PBEsol gives AgInSeTe (R3m, #160) an energy of formation of -0.22 eV per atom.

HSE06 gives TaTi2O6 (P42/mnm) (remark: doubtful: it includes the strain energy of another functional's geometry) an energy of formation of -3.09 eV per atom.

PBEsol predicts that MgY2Au intermetallic (P4/mmm, #123) has an energy of formation of -0.48 eV per atom.

PET-MAD-S 1.6 (machine-learned potential) predicts that Sr4Ca6PdIr3 intermetallic (P1, #1) has an energy of formation of -0.30 eV per atom.

MS2 predicts that Cs2CeIBr5 (Cm) (remark: doubtful: it includes the strain energy of another functional's geometry) has an energy of formation of -1.85 eV per atom.

PBEsol predicts that La3Cu4Al4 (I-43m) has an energy of formation of -0.31 eV per atom.

HSE06 gives TiRh2 (Pnma) (remark: doubtful: it includes the strain energy of another functional's geometry) an energy of formation of -0.94 eV per atom.

r2SCAN predicts that the radium strontium sulfide RaSr3S4 (Cmmm, #65) has an energy of formation of -2.40 eV per atom.

HSE06+D3(BJ) predicts that the tantalum titanium platinum selenide Ta2TiPt2Se10 (Cm, #8) (remark: doubtful: it includes the strain energy of another functional's geometry) has an energy of formation of -0.75 eV per atom.

HSE06+D3(BJ) gives a two-dimensional structure of HfSTe (P3m1, #156) (1 layer) (remark: doubtful: it includes the strain energy of another functional's geometry) an energy of formation of -1.25 eV per atom.

rMS-RPBEl gives the niobium iridium sulfide Nb2IrS6 (C2/m, #12) (remark: doubtful: it includes the strain energy of another functional's geometry) an energy of formation of -0.67 eV per atom.

LDA gives the sodium calcium bismuth oxide Na3Ca2BiO6 (Fddd, #70) (remark: doubtful: it includes the strain energy of another functional's geometry) an energy of formation of -2.26 eV per atom.

WC predicts that Ge2Si (C2) (remark: doubtful: it includes the strain energy of another functional's geometry) has an energy of formation of 0.14 eV per atom.

MS-B86bl predicts that the zinc hafnium oxide Zn2HfO4 (C2/m, #12) has an energy of formation of -2.15 eV per atom.

LDA predicts that Na2MoWIn4F12 (I4/mmm, #139) (remark: doubtful: it includes the strain energy of another functional's geometry) has an energy of formation of -2.29 eV per atom.

r2SCAN predicts that Hf4ZrRh intermetallic (P4/mmm, #123) has an energy of formation of -0.30 eV per atom.